Simulation summary

CrSbSe (P2$_1$3, no. 198), (001)-oriented surface, film thickness 12.6 Å; DFT (r2SCAN); net magnetic moment μ: 1.00 μ_B/atom
Mn$_2$Ga$_2$Sn, film, in (0001) orientation,, thickness ≈ 15 Å, indices referred to the ordered cell, Pb substituted for the outermost Ga; WC; net magnetic moment μ: 1.01 μ_B/atom
CrCo$_5$ (Pm, no. 6); DFT (r2SCAN) (remark: doubtful); net magnetic moment μ: 0.95 μ_B/atom
Fe6CrMo2Mn3 (Immm); GAM (remark: doubtful); net magnetic moment μ: 1.45 μ_B/atom
CoNi$_3$Cu$_2$ (P4mm, no. 99), (110)-oriented surface, film thickness 5.2 Å; DFT-PBEsol; net magnetic moment μ: 0.64 μ_B/atom
CrIr$_4$Rh$_2$Pd (P$\bar{4}$m2, no. 115); DFT (r2SCAN) (remark: doubtful); net magnetic moment μ: 0.04 μ_B/atom
Co$_2$Cu$_3$ (C2/m, no. 12); hybrid DFT (HSE06); net magnetic moment μ: 0.78 μ_B/atom
Sc$_3$CoZn$_2$ (P4/mmm, no. 123), (110)-oriented surface, film thickness 4.5 Å; DFT (r2SCAN); net magnetic moment μ: 0.11 μ_B/atom
Rh$_6$NiAl$_5$ (Cmmm, no. 65), (010)-oriented surface, film thickness 6.3 Å; DFT (r2SCAN); net magnetic moment μ: 0.18 μ_B/atom
Co$_3$NiCu$_3$ (Imm2, no. 44), (010)-oriented surface, film thickness 5.2 Å; DFT (r2SCAN); net magnetic moment μ: 0.95 μ_B/atom
U$_2$N$_2$Te (I4/mmm, no. 139); HISS; net magnetic moment μ: 0.80 μ_B/atom
iron(II) diphosphate, film, in (010) orientation,, ~12 Å thick, outermost Fe replaced by Sn; DFT (r2SCAN); net magnetic moment μ: 0.48 μ_B/atom
Co3Cu (R-3m), (11-20) surface, 7.4 Å film; AM05; net magnetic moment μ: 1.25 μ_B/atom
Ti$_5$CrN$_6$ (C2/m, no. 12), (010)-oriented surface, film thickness 4.4 Å; DFT (r2SCAN) (remark: not the ground state); net magnetic moment μ: 0.00 μ_B/atom
BaRhBiO6 (P312), (11-20) surface, 5.4 Å film; hybrid DFT (HSE06); net magnetic moment μ: 0.00 μ_B/atom
Mn$_5$FeGeGa (Amm2, no. 38); hybrid DFT (HSE06); net magnetic moment μ: 2.97 μ_B/atom